Calculated properties

amorphous InGaZnO₄ cooled from the melt at 270 K/ps, In atom (bonded to 5 O; to 6 O without the defect; 2.55 Å from the defect) at an O vacancy (charge 0; the missing O was bonded to 2 In and 1 Ga; nearest metals Ga at 1.6 Å, In at 1.7 Å, In at 2.5 Å, In at 3.5 Å and In at 3.5 Å)
functional: r²SCAN
remark: not checked against measurements; a learned potential made the glass; with the core hole its sign may differ
initial-state In 1s binding-energy shift (relative to its element's mean in the defect-free film): 0.14 eV
initial-state In 1s binding-energy shift (relative to the same atom without the defect): 0.37 eV